compound, symmetry, system, method, remark, result
Pb2ZrO5, P212121, -, r2SCAN+rVV10, -, mass density 8.55 g/cc; ΔE vs. competing phases 55 meV/atom; atomisation energy per atom 5.40 eV/atom
Sc2In2N3, R-3m, -, r2SCAN, -, formation energy per atom -1.10 eV/atom
SrGaRuO5, C2/c, -, r2SCAN, -, energy of the lowest non-altermagnetic order relative to the lowest altermagnetic order -17.3 meV per magnetic atom
La2ScNiPt2C4, Pm, -, r2SCAN, -, mass density 8.33 g/cc; ΔE vs. competing phases 102 meV/atom
Cr2IrO6, P42/mnm, (111) slab, r2SCAN, -, surface energy 1.62 J m-2
Sr2MoO5, C2/m, -, r2SCAN, -, formation energy per atom -2.83 eV/atom
Mn3NiH, P-4m2, -, r2SCAN, -, formation energy per atom -0.07 eV/atom
Na2Se2O7, Pnma, (011) slab, r2SCAN, -, surface energy 0.17 J m-2
VCr3MnSn, P3m1, -, r2SCAN, -, rigidity modulus 76 GPa; modulus of elasticity 181 GPa
CuPt-ordered InGaP2, R3m, -, r2SCAN, -, V/N 23.0 A^3/atom
Mg2V3O8, P63mc, -, HSE06, the magnetic order is undecided, magnetization M 0.23 Bohr magnetons per atom
InAlSnO5, P2/m, -, r2SCAN+rVV10, -, magnetization M 0.00 Bohr magnetons per atom